DFT results

- C10H13CuN3O6 (P-1): HSE largest absolute integrated magnetization in any Cu atomic sphere 0.73 Bohr magnetons
- Rb₃TlCe₃S₈ (R-3m): HSE largest absolute integrated magnetization in any Ce atomic sphere 0.98 Bohr magnetons
- CaAuBr4 (P21/c): HSE largest absolute integrated magnetization in any Au atomic sphere 0.40 Bohr magnetons, largest absolute integrated magnetization in any Br atomic sphere 0.13 Bohr magnetons
- Sr₂GaGeSe₅ (Cmc2₁): HSE largest absolute integrated magnetization in any Se atomic sphere 0.13 Bohr magnetons, largest absolute integrated magnetization in any Ge atomic sphere 0.10 Bohr magnetons
- Mg₃Mn₃O₄(BO₃)₂ (P1): HSE largest absolute integrated magnetization in any Mn atomic sphere 4.09 Bohr magnetons
- Y₆TcO₁₂ (R-3): HSE largest absolute integrated magnetization in any Tc atomic sphere 0.57 Bohr magnetons
- TiTa₂O₆ (C2/m): HSE largest absolute integrated magnetization in any Ti atomic sphere 0.66 Bohr magnetons
- LiNiOF2 (P21/c): HSE largest absolute integrated magnetization in any Ni atomic sphere 1.74 Bohr magnetons
- MnICl (P2₁/m): HSE largest absolute integrated magnetization in any Mn atomic sphere 4.49 Bohr magnetons
- KTiSn₂Cl₈ (P2/m): HSE largest absolute integrated magnetization in any Ti atomic sphere 0.82 Bohr magnetons
- CuAuO₂ (I4₁22): HSE largest absolute integrated magnetization in any Cu atomic sphere 0.67 Bohr magnetons, largest absolute integrated magnetization in any Au atomic sphere 0.46 Bohr magnetons
- Sr2Zr2Sb2OF2 (I4/mmm): HSE largest absolute integrated magnetization in any Zr atomic sphere 0.24 Bohr magnetons